Calculations on (2B + 1Si + 3H)/Si(001) in geometry 212733 with PBEsol yield a total energy change from the initial state of -0.63 eV.
Calculations on SiO2: α-quartz with 3 C and 1 H added, and 3 Si removed, in charge state +1, structure 82fa89 with r²SCAN yield a total energy change from the initial state of -10.83 eV.
Calculations on TiN: the TiN(001) surface with 1 O and 2 H added, and 1 Ti removed, structure 2bd956 with PBEsol yield a total energy change from the initial state of -1.64 eV.
Calculations on InP: InP with 1 Mg, 1 P and 1 Zn added, and 2 In removed, in charge state −1, structure 915a52 with r²SCAN yield a total energy change from the initial state of -2.40 eV.
Calculations on GaN: GaN with 3 N removed, in charge state +2, structure 69440c with r²SCAN yield a total energy change from the initial state of -0.38 eV.
Calculations on WSe2: monolayer WSe2 with 2 O added and 1 Se removed, structure ba8b6a with PBEsol yield a total energy change from the initial state of 0.00 eV.
Calculations on InSe: monolayer InSe with 1 F and 2 O added, structure 5e0612 with PBEsol yield a total energy change from the initial state of 0.45 eV.
With PBEsol, we obtain for Al2O3: the α-Al2O3(0001) surface with 1 O and 3 H added, structure 43e8f7 a total energy change from the initial state of -3.25 eV.
With r²SCAN, we obtain for HfO2: polar orthorhombic HfO2 with 1 N added and 3 O removed, in charge state −1, structure 545805 a total energy change from the initial state of -0.79 eV.
With r²SCAN, we obtain for Cu: the Cu(111) surface with 1 O and 1 Si added, structure 2f30c5 a total energy change from the initial state of 0.01 eV.
With PBEsol, we obtain for WS2: monolayer WS2 with 1 Au, 1 P and 1 W added, and 2 S removed, structure ec9161 a total energy change from the initial state of -0.74 eV.
Calculations on MoS2: monolayer MoS2 with 1 Mo, 1 N and 2 O added, and 2 S removed, structure 80e487 with PBEsol yield a total energy change from the initial state of 0.07 eV.